First-principles data

## B2 iron rhodium in Pm-3m
GGA-PBEsol results
mean density of states in a window of roughly ±0.2 eV centred on E_F: 1.017 states/eV per atom
mean carrier speed at the Fermi energy: 2.947 10⁵ m/s
spin polarization P close to the Fermi level: -78.68 %
maximum atom-resolved spin moment: 3.136 μB
experiment: ordered moment 3.1 μB (ordered, for Fe, ferromagnetic phase, approximate)

## CeLaTe6 in Amm2, sheet, 1 layer
PBE+D3(BJ) results
remark: doubtful
mean density of states in a window of roughly ±0.2 eV centred on E_F: 0.819 states/eV per atom
spin polarization P close to the Fermi level: 60.48 %

## cesium manganese phosphide CsMn2P2 in I4/mmm, (101) surface plane, 3.7 Å thin film
DFT-LDA results
remark: doubtful
mean density of states in a window of roughly ±0.2 eV centred on E_F: 0.574 states/eV per atom
spin polarization P close to the Fermi level: -31.52 %

## Heusler FeCo2Ge
GGA-PBE results
remark: doubtful
mean density of states in a window of roughly ±0.2 eV centred on E_F: 0.611 states/eV per atom
spin polarization P close to the Fermi level: -38.48 %

## cobalt nickel silicide Co2NiSi6 in P-3m1, (11-20) surface plane, 3.8 Å thin film
GGA-PBE results
mean density of states in a window of roughly ±0.2 eV centred on E_F: 0.480 states/eV per atom

## bct indium(101) surface, 12.9 Å thin film
GGA-PBEsol results
mean density of states in a window of roughly ±0.2 eV centred on E_F: 0.494 states/eV per atom

## Ag-Al compound AgAl in P2/m, (100) surface plane, 13.5 Å thin film
GGA-PBE results
mean density of states in a window of roughly ±0.2 eV centred on E_F: 0.339 states/eV per atom

## Al-Cu compound AlCu in R-3m
PBE+rVV10L results
mean density of states in a window of roughly ±0.2 eV centred on E_F: 0.325 states/eV per atom
mean carrier speed at the Fermi energy: 9.287 10⁵ m/s

## rhodium, slab model of the (311) surface, around 11 angstroms thick, outermost rhodium swapped out for cobalt
GGA-PBEsol results
remark: doubtful
mean density of states in a window of roughly ±0.2 eV centred on E_F: 1.521 states/eV per atom

## hafnium titanium carbide Hf2TiC3 in P-3m1, (10-10) surface plane, 11.2 Å thin film
GGA-PBE results
mean density of states in a window of roughly ±0.2 eV centred on E_F: 0.462 states/eV per atom

## 2H-niobium disulfide, nanosheet, thickness 1 layer
r²SCAN results
mean density of states in a window of roughly ±0.2 eV centred on E_F: 0.853 states/eV per atom

## Ru in Fm-3m, (110) surface, 9.3 Å film
GGA-PBEsol results
mean density of states in a window of roughly ±0.2 eV centred on E_F: 1.334 states/eV per atom

## Au-Ag compound Au6Ag in C2/m
GGA-PBEsol results
remark: doubtful: the k-mesh, or the interpolation on it, may be too coarse
mean density of states in a window of roughly ±0.2 eV centred on E_F: 0.261 states/eV per atom

## lanthanum ruthenium phosphide LaRu2P2 in I4/mmm
GGA-PBEsol results
mean density of states in a window of roughly ±0.2 eV centred on E_F: 0.487 states/eV per atom

## VReSi4, (100) film, about 8 Å thick ({001} on the underlying tetragonal axes), with Ga for the outermost Si
GGA-PBE results
mean density of states in a window of roughly ±0.2 eV centred on E_F: 0.761 states/eV per atom

## Ni-Cu compound Ni2Cu3 in C2/m, (100) surface plane, 3.6 Å thin film
GGA-PBEsol results
mean density of states in a window of roughly ±0.2 eV centred on E_F: 1.125 states/eV per atom
spin polarization P close to the Fermi level: -59.25 %
maximum atom-resolved spin moment: 0.480 μB